When Ti2InN (titanium indium nitride) (No. 166) is calculated with DFT (r2SCAN), the energy per atom referenced to the P63/mmc structure is 37.02 meV per atom.
We ran PET-MAD-S 1.6 (machine-learned potential) on CdMg3S2Te2 (No. 6) and found that its lowest optical phonon frequency at Γ (imaginary shown as negative) is 45.67 1/cm.